formula	symmetry	experimental value	functional	remark	formation enthalpy [eV atom⁻¹]
PtIrNi₂Al₄ intermetallic	Pmm2	-	MS2	-	-0.79
Ta₂Nb₄MoW₅ intermetallic	Cm	-	SevenNet-l3i5 (machine-learned potential)	-	-0.07
beryllium magnesium sulfide BeMg₃S₄	I4̄2m	-	MS-B86bl	-	-1.32
cobalt diboride	Pmmn	-	DFT (PBEsol)	-	-0.17
cobalt chromium sulfide Co₂CrS₄	P4̄2m	-	hybrid DFT (HSE06)	doubtful: it includes the strain energy of another functional's geometry	-0.45
Nb3W5	Pmm2	-	DFT (PBEsol)	-	0.07
La₄In₄SeS	C2/m	-	hybrid DFT (HSE06)	-	-1.26
HfPt₂Cu intermetallic	P4/mmm	-	LAK	doubtful: it includes the strain energy of another functional's geometry	-0.79
Mg₃La₃Cu₂AuZn₃	Imm2	-	DFT-LDA	doubtful: it includes the strain energy of another functional's geometry	-0.29
TaRu2RhAl2	P4mm	-	revTPSS	-	-0.69
LaPd₂GeSi	I4mm	-	DFT (r2SCAN)	-	-0.93
SrZrO₂S	P4mm	-	WC	-	-2.92
Ba2ZnCd	Fm-3m	-	PBEsol+SOC	-	-0.21
AuCN	P6mm	-	optB88-vdW	-	0.34
calcium zinc oxide Ca₂Zn₃O₅	R3m	-	rVV10	doubtful: it includes the strain energy of another functional's geometry	-2.08
strontium silver silicide SrAgSi	I4̄m2	-	hybrid DFT (HSE06)	-	-0.30
Y₆TeS₁₂	R3̄	-	PET-OMat-S (machine-learned potential)	-	-1.59
ZrTi₂CuCd₂ intermetallic	I4/mmm	-	DFT (PBEsol)	-	-0.05
Cr₂RhAu₅ intermetallic	I4/mmm	-	DFT (r2SCAN)	-	-0.04
NiAs-type magnesium selenide	-	MgSe (NaCl type (B1), Fm-3m): formation enthalpy -272 kJ/mol (298 K)	DFT-LDA	-	-1.29
niobium gold boride NbAuB	P6̄2m	-	DFT (r2SCAN)	-	0.03
Zn₄SSe₂Te	I4̄2m	-	DFT-LDA	-	-0.67
zirconium titanium niobium nitride ZrTiNbN₃	P3m1	-	hybrid DFT (HSE06)	-	-1.56
Ti3Ir2In3	P-62m	-	SevenNet-l3i5 (machine-learned potential)	-	-0.49
SrCaCd intermetallic	P4/nmm	-	hybrid DFT (HSE06)	-	-0.19
Bf-titanium monoboride	-	TiB (Pnma): formation enthalpy -158.8 kJ/mol, or -0.8229 eV/atom (literature value)	RPA@r²SCAN	-	-0.84
CsMg2Zn2As3	Pmmm	-	DFT (PBEsol)	-	-0.48
barium strontium lanthanum fluoride BaSrLa₂F₁₀	C2	-	WC	doubtful: it includes the strain energy of another functional's geometry	-4.00
Nb₄CN₃	Pmm2	-	mBEEF	-	-0.98
NbMo₃C₂N₂	P3̄m1	-	MACE-MPA-0 (machine-learned potential)	-	-0.20
magnesium nickel oxide Mg₅NiO₆	C2/m	-	DFT (PBEsol)	-	-2.41
Mn2CoAl	P4mm	-	MACE-MPA-0 (machine-learned potential)	-	-0.27